{"compound": "Sc(MeCp)3 adsorbed on hydroxylated α-Al2O3(0001), with 15.3 bridging OH per nm²", "system": "intact molecule, surface coverage 0.73 nm^-2", "method": "r2SCAN+rVV10", "remark": "not checked against measurements; partly dissociated, with a bond stretched by over 18%", "adsorption energy (negative if bound) [eV]": -0.95}
{"compound": "NH2 adsorbate on a free graphene layer", "system": "intact molecule, surface coverage 0.77 nm^-2", "method": "rev-vdW-DF2//r2SCAN+rVV10", "remark": "not checked against measurements", "adsorption energy (negative if bound) [eV]": -0.38}
{"compound": "CH3CCH* on Co/Si-terminated CoSi2(110)", "method": "optB88-vdW//rev-vdW-DF2", "remark": "the same calculation in rev-vdW-DF2 missed its lab check", "adsorption energy E_ads (negative = bound) [eV]": -2.44, "reaction energy of formation from gaseous CH4 and gaseous H2 [eV]": 2.33}
{"compound": "HCl adsorbed on bare Si(100), with buckled dimers (p(2×2))", "system": "coverage 0.85 per nm², intact", "method": "rev-vdW-DF2//r2SCAN+rVV10", "remark": "the same calculation in r2SCAN+rVV10 missed its lab check; at best metastable, as a reacted form is lower in r2SCAN+rVV10", "adsorption energy (negative if bound) [eV]": -0.40}
{"compound": "O3 on clean monoclinic HfO2(-111)", "system": "intact molecule, surface coverage 0.76 nm^-2", "method": "HSE06-D3//r2SCAN+rVV10", "adsorption energy (negative if bound) [eV]": -1.01}
{"compound": "SiCl4 on a-Si3N4 with 4.3 NH2 and 4.3 NH per nm²", "system": "intact molecule, surface coverage 0.86 nm^-2", "method": "RPBE-D3//r2SCAN+rVV10", "remark": "not checked against measurements; one small patch, and a learned potential made the glass; the surface is metastable, as it has a lower form; a bond of the surface opens", "adsorption energy (negative if bound) [eV]": -0.87}
{"compound": "TaCl5 adsorbed on an α-cristobalite SiO2(101) slab carrying 4.9 Si-CH3 per nm²", "system": "intact molecule, surface coverage 0.61 nm^-2", "method": "ωB97M-V//r2SCAN+rVV10", "remark": "not checked against measurements", "adsorption energy (negative if bound) [eV]": -0.41}
{"compound": "aniline adsorbed on bare Ge(100), with buckled dimers (p(2×2))", "system": "coverage 0.78 per nm², intact", "method": "RPA@PBEsol//r2SCAN+rVV10", "remark": "this method missed its lab check", "adsorption energy (negative if bound) [eV]": -1.20}
{"compound": "CH3C(CH2)CH3 adsorbed on Ru(10-11)", "method": "optB88-vdW//rev-vdW-DF2", "remark": "the same calculation in rev-vdW-DF2 missed its lab check", "adsorption energy E_ads (negative = bound) [eV]": -1.48, "reaction energy of formation from gaseous CH4 and gaseous H2 [eV]": 1.79}
{"compound": "XeF2/hydroxylated anatase TiO2(001), terminal OH density 4.7 nm⁻²", "system": "intact molecule, surface coverage 0.78 nm^-2", "method": "HSE06-D3//r2SCAN+rVV10", "remark": "not checked against measurements; the real surface's reconstruction is left out; at best metastable, as a reacted form is lower in r2SCAN+rVV10", "adsorption energy (negative if bound) [eV]": -0.55}
{"compound": "Al(C2H5)2F adsorbed on Al/Co-terminated CoAl(110)", "method": "RPBE//rev-vdW-DF2", "remark": "the same calculation in rev-vdW-DF2 missed its lab check; some starts fell apart, so it may be short-lived", "adsorption energy E_ads (negative = bound) [eV]": -0.54, "formation energy w.r.t. Al(s) + CH4(g) + HF(g) + H2(g) [eV]": 1.40}
{"compound": "Al(CH3)3 adsorbed on Al-terminated θ-CuAl2(001) precovered with 15.7 Al per nm²", "system": "1.46 nm² surface supercell", "method": "RPBE//rev-vdW-DF2", "remark": "the same calculation in rev-vdW-DF2 missed its lab check on clean surfaces; the surface itself rearranges; an adsorbed state may be short-lived", "adsorption energy E_ads (negative = bound) [eV]": -0.03, "change in adsorption energy relative to the clean surface (positive = weaker binding) [eV]": 0.18}
{"compound": "SiI4 on Si-terminated h-MoSi2(10-11)", "method": "r2SCAN+rVV10//rev-vdW-DF2", "remark": "the same calculation in rev-vdW-DF2 missed its lab check", "adsorption energy E_ads (negative = bound) [eV]": -0.74, "energy of formation from HI(g), SiH4(g) and H2(g) [eV]": -3.50}
{"compound": "Ni(PF3)4 adsorbed on Al/Ni-terminated NiAl(110) precovered with 4.9 Al(CH3) per nm²", "system": "1.64 nm² cell", "method": "r2SCAN+rVV10//rev-vdW-DF2", "remark": "the same calculation in rev-vdW-DF2 missed its lab check on clean surfaces", "adsorption energy E_ads (negative = bound) [eV]": -0.74, "change in adsorption energy relative to the clean surface (positive = weaker binding) [eV]": -0.23}
{"compound": "ZnEt2 adsorbed on fluorinated bixbyite In2O3(111), with 3.4 bridging F per nm²", "system": "intact molecule, surface coverage 0.56 nm^-2", "method": "rev-vdW-DF2//r2SCAN+rVV10", "remark": "not checked against measurements; at best metastable, as a reacted form is lower in r2SCAN+rVV10; a bond of the surface opens", "adsorption energy (negative if bound) [eV]": -0.75}
{"compound": "HCl adsorbed on the clean GaP(110) surface", "system": "intact molecule, surface coverage 0.80 nm^-2", "method": "HSE06-D3//r2SCAN+rVV10", "remark": "the same calculation in r2SCAN+rVV10 missed its lab check; at best metastable, as a reacted form is lower in r2SCAN+rVV10", "adsorption energy (negative if bound) [eV]": -0.39}